Computed values

Q: What does LDA give for ZrS2I2 [P-1] (remark: doubtful: it includes the strain energy of another functional's geometry)?
A: The ΔE_f is -1.38 eV per atom.

Task: estimate the MACE-MPA-0 (machine-learned potential) result for V substituting for Hg in beta-HgS [F-43m] (1 in 27).
Answer: substitution energy E_sub -1.13 eV

Q: What does HSE03 give for the (10-10) surface of Mg4AuZn3 [R-3m] (4.0 Å film)?
A: The WF is 3.53 eV.

Q: What does r²SCAN+rVV10 give for a (100)-oriented surface of Mg4RhNi [I422] (9.3 Å thick film)?
A: The calculated band-gap energy is 0.00 eV.

Task: estimate the r²SCAN result for a (110)-oriented surface of Heusler MgPd2Sb (4.6 Å thick film).
Answer: density of states N(E) averaged over approximately E_F ± 0.2 eV 0.428 states/eV per atom

Task: estimate the PET-OMat-S (machine-learned potential) result for ScAgZn2 [F-43m].
Answer: B_0 83 GPa

Q: What does PBEsol+DMFT give for La2Ir3Ni [R-3m] (remark: doubtful: differences from other cells or methods may come from unequal k-meshes, smearings or other settings)?
A: The quasiparticle mass renormalization is 1.112.

Task: estimate the PBEsol result for Mn3Ni2 [P4/mmm] (remark: doubtful).
Answer: lowest zone-center optical phonon frequency (negative if imaginary) 82.52 1/cm

Task: estimate the LDA result for a neutral S-site vacancy (site 1 of 3) in TaSnS3Se [P3m1] (24-atom host supercell).
Answer: density of states N(E) averaged over approximately E_F ± 0.4 eV 0.274 states/eV per atom

Task: estimate the HSE06 result for Si substituting for C in NbCrGaC [P63mc] (1 in 8).
Answer: density of states N(E) averaged over approximately E_F ± 0.4 eV 0.360 states/eV per atom

Task: estimate the HSE06 result for P incorporated on the O sublattice in BaB2GeO6 [R-3] (substituted fraction x = 1/24).
Answer: calculated largest eigenvalue gap in the neighborhood of the Fermi level 2.629 eV, calculated ε(lowest unoccupied) − ε(highest occupied) 2.629 eV, M_tot per cell 1 μB and highest spin magnetic moment among all atomic sites 0.305 μB

Task: estimate the HISS result for a (010)-oriented surface of Ag2CrGaF8 [Cmmm] (11.4 Å thick film).
Answer: calculated band-gap energy 5.22 eV

Q: What does r²SCAN+SOC give for a sheet of Sn2PtS4Se2 (remark: doubtful)?
A: The conduction band minimum below the vacuum level is 4.88 eV.

Task: estimate the r²SCAN+D3(BJ) result for K2CuIrH6 [P-3m1].
Answer: ΔE_f -0.35 eV per atom

Q: What does LDA give for hexagonal Na3P [P63/mmc]?
A: The calculated band-gap energy is 0.39 eV.

Q: What does MACE-MPA-0 (machine-learned potential) give for O incorporated on the N sublattice (site 4 of 4) in ordered Ta0.75Nb1.25CN [Cm] (substituted fraction x = 1/12)?
A: The substitution energy E_sub is -1.60 eV.

Q: What does BLYP give for a (110)-oriented surface of Nb2WCrC2 [P4mm] (8.9 Å thick film)?
A: The WF is 3.86 eV.

Task: estimate the PBEsol result for Sc2BiSe [R3m].
Answer: cell volume per atom 22.8 Å3/atom

Task: estimate the HSE06 result for a (311)-oriented surface of L12 TaCo3 [Pm-3m] (5.4 Å thick film).
Answer: density of states N(E) averaged over approximately E_F ± 0.2 eV 0.211 states/eV per atom, spin polarization around the Fermi energy 11.60 % and highest spin magnetic moment among all atomic sites 2.021 μB

Task: estimate the PBEsol result for La3AlGa4SnO14 [P3] (remark: doubtful).
Answer: hole eff. mass (directional harmonic avg.) 3.621 mₑ

Q: What does HSE06 give for Mo incorporated on the Nb sublattice in ordered LiTa0.5Nb0.5O3 [P4mm] (substituted fraction x = 1/4) (remark: doubtful)?
A: The calculated largest eigenvalue gap in the neighborhood of the Fermi level is 1.751 eV.

Q: What does LDA give for a (11-20)-oriented surface of ordered Cd0.75Zn0.25S0.5Te0.5 [P3m1] (10.7 Å thick film)?
A: The ionization potential (IP) is 5.62 eV.

Task: estimate the PET-OMat-S (machine-learned potential) result for HfNb5B4 [P4/m].
Answer: B_0 227 GPa

Task: estimate the HSE06 result for a (110)-oriented surface of Nb6CP2 [C2/m] (9.5 Å thick film) (remark: doubtful: it includes the strain energy of another functional's geometry).
Answer: surface energy per unit area 2.88 J m⁻²